| crystal | symmetry | case | theory | remark | result | observed |
|---|---|---|---|---|---|---|
| hexagonal Zr$_6$Si$_2$P | P$\bar{6}$2m | on the lattice of Zr6Al2P | r2SCAN | - | intrinsic resistivity at 300 K 32.7 uOhm cm | - |
| Cd2Pb2ZnSe5 | R3m | - | PBEsol | - | V/N 30.1 Å^3/atom | - |
| hexagonal TiW$_4$N$_5$ | P$\bar{6}$m2 | - | HSE06 | - | formation energy -0.43 eV per atom | - |
| Al3BP3Sb | P3m1 | at 4 GPa | r2SCAN | - | density of states within about 0.2 eV of the Fermi energy 0.128 states/eV per atom | - |
| orthorhombic AlRuMo$_2$ | Immm | - | MS2 | - | formation energy -0.30 eV per atom | - |
| monoclinic ZnMgRb$_2$STe$_2$ | Cm | - | r2SCAN | - | V/N 32.8 Å^3/atom | - |
| rutile GeO2 | P42/mnm | +2.4% uniaxial strain along [110], other dimensions held | revM11 | - | calculated E$_g$^dir 9.374 eV | unstrained GeO2 (rutile, P42/mnm): band gap 4.68 eV |
| tetragonal Mo$_3$Nb$_5$ | P4/mmm | - | MACE-MPA-0 (machine-learned potential) | - | Voigt–Reuss–Hill shear modulus 47.16 GPa; aggregate Young's modulus Y (VRH) 131.9 GPa; elastic constant C$_{11}$ 391.2 GPa; elastic constant C$_{12}$ 128.8 GPa; elastic constant C$_{13}$ 131.0 GPa; elastic constant C$_{33}$ 388.9 GPa | - |
| trigonal W$_2$HfC$_3$ | P$\bar{3}$m1 | - | vdW-DF2 | doubtful: it includes the strain energy of another functional's geometry | formation energy -0.17 eV per atom | - |
| orthorhombic CuCo | Amm2 | - | OFR2 | - | density of states within about 0.2 eV of the Fermi energy 0.863 states/eV per atom; spin polarisation in the vicinity of the Fermi level -63.32 %; maximum spin magnetic moment on a single atom 1.654 Bohr magnetons | - |
| NbPd2Al | P4/mmm | at 6 GPa | PBEsol | - | V/N 14.4 Å^3/atom | - |
| trigonal MgBa$_2$Sb$_2$ | P$\bar{3}$m1 | - | r²SCAN-L | - | density of states within about 0.2 eV of the Fermi energy 0.070 states/eV per atom | - |